First-principles data

Q: What does r2SCAN+U give for TlCoIO6 (#149)?
A: The heat of formation is -0.75 eV atom⁻¹.

Q: What does r2SCAN give for V2SbP (#63)?
A: The magnetic moment is 0.00 μB per atom.

Task: estimate the r2SCAN result for Hf10Mo3Si (#194).
Answer: magnetic moment 0.00 μB per atom

Q: What does r2SCAN give for ScMnPd2 (#225)?
A: The ρ_calc is 7.91 g/cm3, the energy relative to competing phases is 14 meV per atom, the E_coh is 4.58 eV atom⁻¹ and the N(E_F) is 0.53 per eV per atom.

Q: What does r2SCAN+U give for Li2MnF4 (#12) (element: Li)?
A: The calculated band gap after complete Li removal is 1.43 eV.

Task: estimate the r2SCAN result for K3NiO3 (#12).
Answer: magnetic moment 0.00 μB per atom

Q: What does r2SCAN+U give for Ni7O8 (P4/mmm)?
A: The ρ_calc is 6.33 g/cm3 and the N(E_F) is 0.429 per eV per atom.

Task: estimate the r2SCAN result for Pt2BeAl (#123).
Answer: magnetic moment 0.00 μB per atom

Task: estimate the r2SCAN result for LaCrSiN (#129).
Answer: magnetic moment 0.00 μB per atom

Task: estimate the HSE06 result for Ca2MgP2 (#36).
Answer: calculated band gap E_g 2.13 eV

Q: What does r2SCAN+rVV10 give for CsCaThCl7 (#63)?
A: The ρ_calc is 3.72 g/cm3, the energy relative to competing phases is 45 meV per atom and the E_coh is 4.45 eV atom⁻¹.

Task: estimate the diffusion Monte Carlo on cohesion (with LDA's fixed nodes, against r2SCAN) result for AsSeI (#12).
Answer: DMC correction to E_coh -0.05 eV atom⁻¹

Task: estimate the HSE06 result for TlAtF6 (#156).
Answer: calculated band gap E_g 5.07 eV

Task: estimate the PBE result for FeWN2 (#194).
Answer: largest atomic magnetic moment 3.00 Bohr magnetons, μ_0M 0.00 T, magnitude of the spin polarization at the Fermi level 0.0 % and energy gain of the FM state over the most stable alternative spin configuration -53 meV per magnetic atom

Q: What does r2SCAN+U give for Ba2GdWO6 (R-3) (remark: the magnetic order is undecided)?
A: The largest atomic magnetic moment is 6.82 Bohr magnetons, the μ_0M is 0.46 T and the energy gain of the FM state over the most stable alternative spin configuration is -1 meV per magnetic atom.

Q: What does PBE give for RbAlO2 (#64)?
A: The magnetic moment is 0.00 μB per atom.